First-principles data

The (Nb_{Hf}–Ca_{Hf}) defect complex in monoclinic hafnium oxide in P2_1/c (charge -2, spin 1/2, about C1 symmetry, nucleus: Hf with 7 O at 2.06 to 2.26 Å, 3.44 Å from the atom with the most spin) was studied in r2SCAN on HSE06 geometries (remark: hardly checked against measurements for such a metal; the isotropic part lacks core polarization), where its isotropic component of the ¹⁷⁷Hf hyperfine tensor equals 8.38 MHz and its ¹⁷⁷Hf anisotropic hyperfine parameter b (A∥ = a + 2b) equals -0.19 MHz.
W on Hf's site next to interstitial O in HfZrO4 in Pc (polar orthorhombic phase, Hf and Zr in alternate (001) planes, charge -2, spin 1, about C1 symmetry, nucleus: Hf with 7 O at 2.05 to 2.24 Å, 3.5 Å from the atom with the most spin) was studied in r2SCAN on HSE06 geometries (remark: hardly checked against measurements for such a metal; the isotropic part lacks core polarization), where its isotropic component of the ¹⁷⁷Hf hyperfine tensor equals 11.0 MHz and its ¹⁷⁷Hf anisotropic hyperfine parameter b (A∥ = a + 2b) equals 0.39 MHz.